Calculated properties

crystal & space group & method & result \\
\hline
K2LiAlH6 & Fm-3m & r2SCAN0 & calculated largest gap near E_F 4.668 eV; calculated HOMO-LUMO energy gap ΔE_HL 4.668 eV \\
SnSi3O8 & P-4m2 & rigid-ion Morse (force field) & V/N 19.6 Å³ per atom \\